Computed values

Calculations on Ga$_{2}$AlBAs$_{4}$ (Pm) with mBJ yield an electron effective mass of 0.17 m_0.